Q: What does r2SCAN+rVV10 on rescaled PBEsol geometries give for the (112) surface of Al (space group Fm-3m) (unreconstructed, vicinal to (111)) (remark: not checked against measurements)?
A: The γ$_{surf}$ is 1.3 J/m².
When Al (Fm-3m) is measured, the mean surface energy is 1.14 J/m² (at 23-32% of melting temperature, possibly oxidized surface, void annealing).

Task: estimate the transition-state theory on r2SCAN+rVV10 result for the reaction SiHCl3(g) → SiHCl2* + Cl* (dissociative adsorption; SiHCl2 goes to the C atom and Cl to the Si atom) at an atom of a step's edge and a top atom bonded to it (bare Si and bare C) on stepped 4H-SiC(000-1) surface with bilayer steps, H-terminated except at the reaction site (slab model with a 2.62 nm² lateral cell) (remark: this method missed its lab check on barriers).
Answer: decadic logarithm of the rate per available site in 1/s, from the gas phase over the barrier, at 1 Torr and 1100 °C 2.7, decadic logarithm of the rate per available site in 1/s, from the gas phase over the barrier, at 1 Torr and 1350 °C 2.5 and decadic logarithm of the rate per available site in 1/s, from the gas phase over the barrier, at 1 Torr and 1600 °C 2.5

Task: estimate the r2SCAN+rVV10//rev-vdW-DF2 result for the reaction MoHCp(CO)* → MoH(Cp)* + CO* on Mo(110) (remark: this method puts whole depositions too far uphill).
Answer: Δ$_r$E for separately adsorbed species 0.66 eV

Q: What does harmonic transition-state theory on r2SCAN+rVV10//rev-vdW-DF2 give for the dissociation of adsorbed CH$_3$C(C)CHC(C)CH$_3$ into adsorbed CH$_3$C(C)CHC(C)CH$_2$ and H on O-precovered Ru(0001) (3.9 O atoms per nm²) (slab area 1.02 × 10⁻¹⁴ cm² per cell) (remark: the same calculation in rev-vdW-DF2 missed its lab check on clean surfaces' barriers; the layer rearranges into a higher form than its reference, and a lower one may exist)?
A: The 200 °C forward rate constant, log10(k/s⁻¹) is 2.3, the 300 °C forward rate constant, log10(k/s⁻¹) is 4.1, the 400 °C forward rate constant, log10(k/s⁻¹) is 5.4 and the 300 °C reverse rate constant per site at unit coverages, log10(k/s⁻¹) is 7.5.

Task: estimate the HSE06 on r2SCAN geometries result for an O atom (bonded to 2 In and 1 Ga; 3.96 Å from the defect) at an O vacancy (charge +2; the missing O was bonded to 3 In; nearest metals In at 2.3 Å, In at 2.4 Å, In at 2.5 Å, In at 2.8 Å and Ga at 3.7 Å) in In-Ga-O in the amorphous phase (In:Ga at. ratio 3:1) (remark: such values missed their lab check; a learned potential made the glass).
Answer: ¹⁷O quadrupolar coupling constant C_Q 4.26 MHz

Q: What does CCSD(T)//ωB97X-D3(BJ) give for the fragmentation of an isolated Rh(CO)(NO) molecule into Rh(CO)⁻ and NO upon electron attachment (remark: not checked against measurements; some of this molecule's thresholds have a large triples correction)?
A: The thermodynamic threshold energy at 0 K is 1.05 eV.

Task: estimate the HSE06 result for H interstitial near the Si(001) interface with Al$_2$O$_3$ (6.4 Å into the amorphous Al2O3 from interface 2, the lower (001) face of Si against Al2O3, bonded to 1 O at charge +1, bonded to 2 Al at charge -1, Fermi level at the VBM of Si, against H2 molecules) (remark: one site in one model; not checked against measurements).
Answer: ΔE$_f$, charge state +1 -0.33 eV and ΔE$_f$, charge state -1 1.50 eV

Task: estimate the HSE06 on r2SCAN geometries result for an H atom (of a hydroxyl; nearest O at 0.979 and 1.96 Å; its O has Ga at 1.91 Å (which has 5 O), In at 2.16 Å (6 O)) at interstitial H (charge +1; as a hydroxyl; nearest metals Ga at 2.4 Å, Ga at 2.7 Å, In at 2.7 Å, Zn at 2.8 Å and Ga at 2.9 Å) in amorphous indium gallium zinc oxide with an atomic ratio of In:Ga:Zn = 2:3:1 (remark: such values missed their lab check, which had only other elements; a learned potential made the glass).
Answer: quadrupolar coupling C_Q(²H) 0.253 MHz and asymmetry η$_Q$ of the quadrupole coupling tensor 0.09

Task: estimate the HSE06 result for W on In's site with added H near the interface of amorphous HfO2 on amorphous In3GaZn2O8 (6.6 Å into the amorphous In3GaZn2O8 from interface 1) (remark: one site in one model).
Answer: total spin moment in charge state +4 0.00 μB

Task: estimate the ωB97M-V//ωB97X-D3(BJ) result for the gas-phase dissociation SiMe(OEt)3⁺ → Si(OEt)3⁺ + CH3 (remark: not checked against measurements).
Answer: dissociation energy at 0 K 0.67 eV

Task: estimate the B2GP-PLYP-D3(BJ)//ωB97X-D3(BJ) result for the gas-phase ion-pair formation e⁻ + SnMe(NMe2)3 → Sn(NMe2)3⁺ + CH3⁻ + e⁻ (remark: not checked against measurements).
Answer: thermodynamic threshold energy at 0 K 8.87 eV

Q: What does RPA@PBEsol//r2SCAN+rVV10 give for TiCl4 adsorbed on bare Cu2O(111) (coverage 0.81 per nm², intact) (remark: not checked against measurements; distant slab atoms move, so it may depend on the cell's size; the surface is metastable, as it has a lower form)?
A: The electronic adsorption energy ΔE$_{ads}$, exothermic negative is -2.95 eV.

Q: What does rev-vdW-DF2//r2SCAN+rVV10 give for B$_2$H$_6$ adsorbed at the bare (-111) face of monoclinic ZrO$_2$ (coverage 0.75 per nm², reacted: 1 of its B on 1 O, 3 of its H on 1 Zr, 1 of its B on 1 Zr, rearranged, and in the adsorbate 1 B-H bond opened) (remark: not checked against measurements; other products may be lower)?
A: The E$_{ads}$ for reactive adsorption from the gas phase (negative if exothermic) is -1.55 eV.

Q: What does scalar-relativistic r2SCAN give for an isolated pair of neutral Ti and Te atoms (lowest electronic state found, spin-unrestricted)?
A: The net number of unpaired electrons at 1.3 Å is 4, the net number of unpaired electrons at 1.4 Å is 4, the net number of unpaired electrons at 1.5 Å is 2, the net number of unpaired electrons at 1.6 Å is 2, the net number of unpaired electrons at 1.8 Å is 2 and the net number of unpaired electrons at 2 Å is 2.

Q: What does HSE06//r2SCAN+rVV10 give for the reaction HF(g) → HF(surface, split or whole) on α-cristobalite SiO$_2$(101) with 4.9 × 10^14 cm⁻² single silanols, after adsorbing 1.2 × 10^14 cm⁻² HF (periodic surface cell, 1.63 nm² in area) (remark: not checked against measurements)?
A: The cumulative average reaction energy up to this coverage, starting from zero is -0.96 eV and the mean differential reaction energy over the coverage step from 0.6 per nm² to this coverage is -0.97 eV.

Task: estimate the harmonic transition-state theory on optB88-vdW//rev-vdW-DF2 result for the reaction SiClN(CH3)2* → SiN(CH3)2* + Cl* on Ni/Si-terminated NiSi(111) (remark: the same calculation in rev-vdW-DF2 missed its lab check on barriers).
Answer: 300 °C reverse rate constant per site at unit coverages, log10(k/s⁻¹) 4.3

Task: estimate the r2SCAN result for interstitial Cl in non-crystalline In-Zn oxide of metal ratio In:Zn = 1:3 (charge -1, as a chloride ion, with Cl bonded to Zn at 2.37 Å, Zn at 2.56 Å, Zn at 2.73 Å, Zn at 2.74 Å, Zn at 2.79 Å, Zn at 2.84 Å) (remark: a learned potential made the glass).
Answer: harmonic wavenumber of the highest localised defect vibration (host immobilised) 253 cm-1 and net charge on that Cl (Bader partitioning) -0.69 e

Q: What does r2SCAN give for a Ga atom (with a share of the trapped electrons; neighbours O at 1.85, 1.85 and 1.87 Å; nearest metal In at 2.57 Å; 2.69 Å from the defect) at interstitial H (charge -1; as a hydroxyl; nearest metals Zn at 2.4 Å, Zn at 2.6 Å, Ga at 2.7 Å, In at 2.8 Å and In at 2.8 Å) in amorphous In-Ga-Zn oxide (In:Ga:Zn = 4:2:3) (remark: a learned potential made the glass; metals trap two of the electrons, and in HSE06 such forms are almost never as stable as charge +1)?
A: The increase in s-electron count within the atomic sphere relative to the same atom without the defect is 0.08.

Task: estimate the r2SCAN + harmonic transition-state theory result for O hopping between interstitial positions in scandium trialuminide (Al$_3$Sc) (space group Pm-3m) (O$_2$ atmosphere at 1 bar, treated as a dilute solid solution with no compound precipitation) (remark: not checked against measurements; beyond the dilute limit, so only a formal value).
Answer: common logarithm of the permeability coefficient in atoms per metre per second at 100 °C 51.5, common logarithm of the permeability coefficient in atoms per metre per second at 400 °C 36.7 and common logarithm of the permeability coefficient in atoms per metre per second at 800 °C 29.7

Task: estimate the r2SCAN ΔSCF on r2SCAN+rVV10 geometries result for a C atom (bonded to H, O and 2 C) of intact adsorbed AlMe2(OiPr) on (3NH$_2$ + NH$_3$)/AlN(0001) with one adsorbate on each top-layer Al (adsorbed at an areal density of 1.00/nm²) (remark: its lab check passed, but had no case like this; the slab has an unscreened polarization field; the slab's own field lowers the top's lines by roughly 0.55 eV against the substrate's).
Answer: C 1s core-electron binding energy (CEBE) from the adsorbate-free substrate's vacuum level on a scale anchored to one measured line 290.36 eV

Q: What does rev-vdW-DF2 give for Ti(N(CH3)2)2(NH2) adsorbed on N/Ti-terminated TiN(100) (remark: this method missed its lab check)?
A: The formation energy taking Ti(s), CH$_4$(g), NH$_3$(g) and H$_2$(g) as the reference states is 0.35 eV.

Q: What does r2SCAN+SOC give for HfIr3B4 (space group P63/m) (r2SCAN structure)?
A: The mean Fermi velocity v$_F$ is 3.39 ×10⁵ m/s.

Task: estimate the RPBE//PBE0-D3(BJ) result for the gas-phase reaction Al(N(CH3)2)2(hfac) → Al(N(CH3)2)2 + hfac (hfac: hexafluoroacetylacetonate) (remark: not checked against measurements).
Answer: reaction enthalpy Δ$_r$H at T = 298 K 486.9 kJ mol⁻¹

Q: What does rev-vdW-DF2//r2SCAN+rVV10 give for the reaction Ru(PhEt)(Et-chd·H)* + H2 → RuH(PhEt)(Et-chd·H)* + H* (with that H on an atom that held the fragment) on amorphous Al$_2$O$_3$ slab with a coverage of 7.2 OH nm⁻², holding the O-Ru(PhEt)(Et-chd·H)* complex from addition of Ru(PhEt)(Et-chd) to O-H* (1.11 nm² of surface per supercell) (remark: not checked against measurements; a lower path may exist; one patch of a glass that a learned potential made; the reference surface relaxed to a lower form; the slab has a lower form; the surface rearranged as it relaxed)?
A: The transition-state energy relative to the separated reactants is 0.77 eV.

Q: What does r2SCAN+rVV10 give for a Cl atom (bonded to 3 Rh of the surface; one of 2 alike) of reacted InCl3 (split into ClIn (on Rh) and 2 × Cl (on Rh)) on clean (111) surface of rhodium (adsorbed at an areal density of 1.01/nm²) (remark: other products may be lower)?
A: The shortest Cl(adsorbate)–Rh(surface) bond length is 2.41 Å, the d$_{max}$(Cl–Rh_surf) is 2.43 Å and the height relative to the topmost heavy atom of the surface before adsorption is 1.9 Å.

Task: estimate the r2SCAN result for an In atom (bonded to 5 O; to 6 O without the defect; 2.55 Å from the defect) at an O vacancy holding one H (charge +1; as H on metal; the missing O was bonded to 1 In, 1 Ga and 2 Zn; nearest metals Ga at 1.8 Å, Zn at 2.0 Å, Zn at 2.4 Å, In at 2.6 Å and Zn at 3.5 Å) in amorphous In-Ga-Zn oxide (In:Ga:Zn = 2:1:3) (remark: such values missed their lab check, which had only other elements; a learned potential made the glass).
Answer: ¹¹⁵In NQCC (C_Q) 245 MHz and asymmetry η$_Q$ of the quadrupole coupling tensor 0.67

Q: What does PBE0-D3(BJ) give for the gas-phase reaction MoCpEt(CO)3 + SiH4 → MoCpH(CO)3 + SiH3Et?
A: The magnitude of the imaginary vibrational frequency at the first-order saddle point is 275 cm-1, the transition-state Si-H bond length (bond being broken) is 1.745 Å, the transition-state Mo-C bond length (bond being broken) is 2.495 Å, the Mo-H distance of the forming bond at the TS is 1.779 Å and the C-Si distance of the forming bond at the TS is 2.146 Å.

Q: What does PBE0-D3(BJ)//ωB97X-D3(BJ) give for the gas-phase dissociative ionization e⁻ + Ru(EtCp)(dmpd) → Ru(dmpd)⁺ + EtCp + 2 e⁻ (dmpd: 2,4-dimethylpentadienyl) (remark: not checked against measurements)?
A: The thermodynamic threshold energy at 0 K is 10.81 eV.

Q: What does PBEsol give for polar orthorhombic (Pca21) Hf0.5Zr0.5O2 with Si on 6.25% of the cation sites ((111) film at -2% biaxial strain, one quasi-random Hf15Zr15Si2O64 cell, uniform polarization reversal through the tetragonal structure) (remark: the same calculation in r2SCAN+rVV10 missed its lab check; the tetragonal structure is distorted; real films switch at far lower fields)?
A: The intrinsic coercive field for forward switching, from the steepest slope of the energy path is 16.6 MV/cm and the ideal coercive field from the steepest point of the switching energy profile, backward is 10.6 MV/cm.

Q: What does PBE0-D3(BJ) give for the gas-phase reaction Mg(vinyl)2 → MgH(vinyl) + C2H2?
A: The magnitude of the imaginary vibrational frequency at the first-order saddle point is 721 cm-1, the transition-state C-H bond length (bond being broken) is 1.902 Å, the transition-state Mg-C bond length (bond being broken) is 2.245 Å and the Mg-H distance of the forming bond at the TS is 1.763 Å.

Q: What does DLPNO-CCSD(T)/CBS//B3LYP-D4 plus ωB97M-V/SMD solvation give for the aqueous cleavage of the Si-P bond of SiH2(OH)-PH2 (a cluster model of phosphorus-doped silicon) by water (associative reaction in pure water with 3 more waters included explicitly) (remark: this method missed its lab check)?
A: The effective activation Gibbs energy at 25 °C (maximum rise above the lowest preceding minimum, reactants included) is 107.5 kJ mol⁻¹ and the log10 of the per-bond transition state theory rate in s⁻¹ at 25 °C in pure H2O is -6.0.

Task: estimate the r2SCAN+rVV10//rev-vdW-DF2 result for Cu(cyclo[CCHCHCHCH])(P(CH3)3) adsorbed on Al-terminated θ-CuAl2(001) (remark: the same calculation in rev-vdW-DF2 missed its lab check; some starts fell apart, so it may be short-lived).
Answer: formation energy taking Cu(s), CH$_4$(g), PH$_3$(g) and H$_2$(g) as the reference states 6.67 eV